According to transition-state theory on HSE06-D3(BJ)//r²SCAN+rVV10 with a ωB97M-V cluster correction, the etch step (*Si)SiCl3 + Cl2(g) → *SiCl + SiCl4(g) (Cl2 breaking the last Si-Si back bond) on Si(111), with one H on each top Si atom (1.15 nm² cell) (remark: r2SCAN+rVV10 missed its lab check on barriers; a lower path may exist) has a log10 of the gas-surface reaction rate per open site in s⁻¹ at 1 Torr and 25 °C, gas phase as the initial state of -22.3, a log10 of the gas-surface reaction rate per open site in s⁻¹ at 1 Torr and 250 °C, gas phase as the initial state of -11.7, a log10 of the gas-surface reaction rate per open site in s⁻¹ at 1 Torr and 600 °C, gas phase as the initial state of -5.9, a log10 of the surface reaction rate constant in s⁻¹ at 25 °C, from the adsorbed state of -16.4, a log10 of the surface reaction rate constant in s⁻¹ at 250 °C, from the adsorbed state of -4.2 and a log10 of the surface reaction rate constant in s⁻¹ at 600 °C, from the adsorbed state of 2.3.